DFT results

Q: What does rVV10 give for the strontium calcium bismuth oxide SrCaBi4O8 (Cm, no. 8) (+1.2% biaxial strain in the (100) plane)?
A: The volume is 18.3 Å³/atom.

Task: estimate the MACE-MPA-0 (machine-learned potential) result for Al2PSb (P-4m2, no. 115) (-2% biaxial strain in the (110) plane).
Answer: volume 24.3 Å³/atom

Q: What does HSE06 give for BaAu2SnS2Se2 (C2, no. 5)?
A: The theoretical band gap is 1.30 eV.

Q: What does rSCAN give for Sc3GeSe2 (Immm)?
A: The density of states within about 0.2 eV of the Fermi level is 0.327 states/eV per atom.

Q: What does MACE-MPA-0 (machine-learned potential) give for Hg4SeTe3 (P3m1, no. 156)?
A: The elastic constant C44 is 11.23 GPa, the Poisson's ratio (Hill average) is 0.337, the longitudinal speed of sound in a polycrystal is 2.682 km/s, the transverse speed of sound in a polycrystal is 1.329 km/s and the elastic Debye temperature is 135.1 K.

Q: What does HSE06 give for Ag2InAlS2Se2 (C2)?
A: The theoretical band gap is 1.95 eV.

Q: What does PBEsol give for Cu3In3SiSe8 (P-4, no. 81)?
A: The theoretical smallest direct gap is 0.292 eV.

Q: What does PBEsol give for Li2InGaS4 (I-4) (at 8 GPa)?
A: The theoretical smallest direct gap is 2.896 eV.

Q: What does r2SCAN give for the potassium gold iodide KAuI2 (C2/m, no. 12)?
A: The volume is 54.9 Å³/atom.

Task: estimate the PET-MAD-S 1.6 (machine-learned potential) result for Cs2AuAs (Cmcm).
Answer: shear modulus (Hill average) 7.08 GPa, Young's modulus (Hill average) 18.65 GPa, Poisson's ratio (Hill average) 0.316, longitudinal speed of sound in a polycrystal 2.097 km/s, transverse speed of sound in a polycrystal 1.087 km/s and elastic Debye temperature 108.5 K

Task: estimate the SevenNet-0+D3(BJ) (machine-learned potential) result for HgZn3Se2Te2 (P3m1) (-1.5% uniaxial strain along [11-20]).
Answer: volume 26.8 Å³/atom

Task: estimate the r2SCAN result for VW (Fd-3m) (on the lattice of TaW) (remark: without LO-TO splitting).
Answer: highest zone-center phonon 224 cm-1

Task: estimate the r2SCAN result for AlB2-type ZrB2 (P6/mmm, no. 191) (-1% biaxial strain in the (10-10) plane).
Answer: density of states within about 0.2 eV of the Fermi level 0.098 states/eV per atom, energy relative to the unstrained cell 3.997 meV/atom and mean in-plane stress, positive in tension -6.341 GPa

Q: What does r2SCAN give for inverse Heusler Mn2FeGa (F-43m, no. 216) (-1% biaxial strain in the (001) plane)?
A: The lowest optical phonon at the zone centre (negative if imaginary) is 193.1 cm⁻¹.

Q: What does r2SCAN give for B2 RhGa?
A: The density of states within about 0.2 eV of the Fermi level is 0.383 states/eV per atom and the mean Fermi velocity is 4.788 10⁵ m/s.

Q: What does r2SCAN give for PbZn2Te3 (Imm2)?
A: The electron effective mass is 0.50 m_e.